With MACE-MPA-0 (machine-learned potential), we obtain for Sr2Ir2AlSi (space group P4mm) (-1.5% biaxial strain in the (001) plane) a strain energy Es of 4.700 meV per atom and a ⟨σ∥⟩ (tension positive) of -2.078 GPa.

With r2SCAN+D3(BJ), we obtain for BaB2GeO6 (space group R-3) (+0.75% uniaxial strain along [0001]) a strain energy Es of 0.165 meV per atom and a uniaxial tensile stress (negative in compression) of 0.584 GPa.

With PBEsol, we obtain for NaAlSe2 (space group C2) (+2.4% uniaxial strain along [010], other dimensions held) a strain energy Es of 1.276 meV per atom and a uniaxial tensile stress (negative in compression) of 0.454 GPa.

Calculations on Zr3CuAu2Ga3Sn3 (space group P-1) (-2% biaxial strain in the (010) plane) with PET-MAD-S 1.6 (machine-learned potential) yield a strain energy Es of 8.632 meV per atom and a ⟨σ∥⟩ (tension positive) of -3.703 GPa.

Calculations on FeV (space group Pm-3m) (-3% biaxial strain in the (001) plane, other dimensions held) with PBEsol (remark: doubtful) yield a strain energy Es of 35.16 meV per atom.

Calculations on BeAl2Te3Se (space group P1) (+1.5% uniaxial strain along [100]) with LDA yield a strain energy Es of 0.782 meV per atom and a uniaxial tensile stress (negative in compression) of 0.675 GPa.

Calculations on α-cristobalite SiO2 (space group P41212) (+2% biaxial strain in the (110) plane) with Tersoff (force field) yield a strain energy Es of 2.657 meV per atom and a ⟨σ∥⟩ (tension positive) of 1.413 GPa.

With Stillinger-Weber (force field), we obtain for Hg2Zn3S2Te3 (space group R3m) (+1% biaxial strain in the (10-10) plane) a strain energy Es of 1.545 meV per atom and a ⟨σ∥⟩ (tension positive) of 0.915 GPa.